First-principles data

Crystal	Space group	Case	Functional	Remark	Ionization potential [eV]	observed
tetragonal Cs2YbCl4	I4/mmm	(110) slab, top layer a half-occupied layer of Cl, then Cs2YbCl2, from the bulk band edges	hybrid DFT (HSE06)	-	4.3	-
orthorhombic SnB4S7	Pmn21	(100) slab, top layer SnS, then BS2, from the bulk band edges	hybrid DFT (HSE06)	-	5.6	-
orthorhombic SrSn2Se3	Immm	(103) slab, top layer SrSn2Se3, then SrSn2Se3, from the bulk band edges	hybrid DFT (HSE06)	-	3.9	-
KAlTe2	I4/mcm	(110) surface, ending in half a plane of K over Te, from the bulk band edges	hybrid DFT (HSE06)	-	3.7	-
tetragonal SrZnPF	P4/nmm	(102) slab, top layer ZnF, then SrP, from the bulk band edges	DFT (r2SCAN)	-	3.8	-
GaAl2P3	Cc	(101) surface, ending in GaAl2P3 over GaAl2P3, from the bulk band edges	hybrid DFT (HSE06)	-	6.1	-
triclinic LiMo3O4(PO4)3	P-1	(001) slab, top layer O, then O, from the bulk band edges	r2SCAN+U	-	8.5	-
triclinic AgCoPO4	P-1	(001) slab, top layer O, then P, from the bulk band edges	hybrid DFT (HSE06)	-	7.3	-
GaAlSb2	I-42d	(101) surface, ending in half a plane of Sb over Ga, Sb and Al, from the bulk band edges	hybrid DFT (HSE06)	-	4.8	-
V2Fe3Ge2	R3m	(01-12) surface, ending in half a plane of Fe over 2 Ge, from the bulk band edges	hybrid DFT (HSE06)	-	5.2	-
hexagonal BaIn2P2	P63/mmc	(10-11) slab, top layer a half-occupied layer of BaIn2, then In, from the bulk band edges	hybrid DFT (HSE06)	-	2.5	-
beta-bismuth orthotantalate	-	(001) slab, top layer O, then Bi, O, O, Ta and O, from the bulk band edges	DFT (r2SCAN)	-	6.3	-
orthorhombic strontium gallate	Ama2	(010) slab, top layer Sr2O2, then Ga2O2, from the bulk band edges	DFT (r2SCAN)	-	5.7	-
tetragonal Sr2CaSbN	P4/mmm	(100) slab, top layer a half-occupied layer of SrCaN, then SrSb, from the bulk band edges	r2SCAN+rVV10	-	2.1	-
tetragonal MgMnSe2	P-4m2	(001) slab, top layer a half-occupied layer of Mg, then Se, from the bulk band edges	r2SCAN+rVV10	-	7.3	-
monoclinic BaNi(SO4)2	C2/m	(100) slab, top layer O, then O, from the bulk band edges	hybrid DFT (HSE06)	-	8.8	-
monoclinic AgZnInTe3	Cm	(112) slab, top layer AgZnInTe3, then AgZnInTe3, from the bulk band edges	hybrid DFT (HSE06)	-	5.1	-
orthorhombic ordered Sr0.5Ca0.5TiO3	Pmc21	(210) slab, top layer O, then O and O, from the bulk band edges	DFT (r2SCAN)	-	6.8	-
tetragonal U(P2S6)2	I41/a	(101) slab, top layer 2 S, then S and P, from the bulk band edges	r2SCAN+rVV10	-	6.3	-
hexagonal Rb2Se2	P-62m	(11-20) slab, top layer 2 Rb, then Rb and 6 Se, from the bulk band edges	r2SCAN+rVV10	-	3.0	-
sodalite-type Cd4Al6O12Te	-	(100) slab, top layer a half-occupied layer of Al, then 2 Cd, from the bulk band edges	DFT (r2SCAN)	-	7.8	-
SnWO4	Pnna	(110) surface, ending in O over O, O, W and O, from the bulk band edges	hybrid DFT (HSE06)	-	6.3	-
tetragonal AgBiF4	P4/mmm	(100) slab, top layer a half-occupied layer of BiF2, then AgF2, from the bulk band edges	hybrid DFT (HSE06)	-	6.4	-
tetragonal LiErO2	-	(103) slab, top layer Li, then O and O, from the bulk band edges	DFT (r2SCAN)	4f levels left out	5.5	-
monoclinic Fe(SeO3)F	P21/c	(100) slab, top layer O, then Se, from the bulk band edges	hybrid DFT (HSE06)	-	9.1	-
monoclinic Sb3O4Cl	P2/c	(110) slab, top layer Sb, then O, from the bulk band edges	hybrid DFT (HSE06)	-	6.3	-
orthorhombic Ag2CdSnSe2S2	Fmm2	(101) slab, top layer Se2S, then 2 Ag, from the bulk band edges	r2SCAN+rVV10	-	5.7	-
tetragonal dizinc stannate	P4122	(110) slab, top layer a half-occupied layer of Zn, then ZnO, from the bulk band edges	hybrid DFT (HSE06)	-	7.2	Zn2SnO4 (Fd-3m): ionisation energy 7.94 eV
orthorhombic divanadium trioxide	Iba2	(011) slab, top layer O, then VO, O and 2 V, from the bulk band edges	r2SCAN+U	-	4.3	-
orthorhombic Ba(NO3)Cl	Pnma	(100) slab, top layer Ba, then O, from the bulk band edges	hybrid DFT (HSE06)	-	8.4	-
half-Heusler NbRuSb	F-43m	(110) slab, top layer NbRuSb, then NbRuSb, from the bulk band edges	DFT (r2SCAN)	-	4.4	-
tetragonal MgNi2O4	I41/a	(001) slab, top layer Mg, then 2 O, from the bulk band edges	DFT (r2SCAN)	-	4.5	-